Computed values

LDA gives TiLi₈O₆ in R3̄ a mean atomic volume of 8.0 Å³/atom.

PET-OMAD-S+D3(BJ) (machine-learned potential) gives Ga₃In₉Se₆TeS₅ in P31m (-1% equibiaxial strain in (0001)) an energy relative to the unstrained structure of 1.450 meV/atom and an average in-plane normal stress (+ tensile, − compressive) of -0.940 GPa.

r2SCAN gives SnGe in I4̄m2 (+2.4% equibiaxial strain in (001)) a calculated bandgap energy of 0.00 eV.

PBE gives B1 LaTe a DOS within ~0.2 eV of EF of 0.737 states/eV per atom.

B3PW91 predicts that Ga₃InAs₄ in Amm2 has a calculated bandgap energy of 0.97 eV. Experiment gives In0.25Ga0.75As (alloy, F-43m) a band gap of 1.18 eV (film, strained on GaAs, optical measurement).

optB88-vdW gives MoWO₆ in Imma (at 6 gigapascals) a mean atomic volume of 13.7 Å³/atom.

PBE+D3(BJ) predicts that SnCuO2 in P4mm (remark: doubtful) has a ρ of 5.821 g cm⁻³ and a c of 4.128 Å.

revPBE predicts that GeSiO₄ in P4̄2₁m (+2.4% biaxial strain parallel to (001), zero out-of-plane strain) has a calculated bandgap energy of 2.42 eV.

mBJ predicts that HfGeSi₂O₈ in I4̄m2 has an electron band mass of 0.46 mₑ.

LAK gives TaNi3 in I4/mmm (on the lattice of TaPd3) a net magnetic moment μ of 0.00 Bohr magnetons per atom.

PBE predicts that AlInScYO₆ in R3 has an electron band mass of 0.46 mₑ.

PBE gives Bi₂Pd₃Te₂ in R3̄m a DOS within ~0.2 eV of EF of 0.404 states/eV per atom.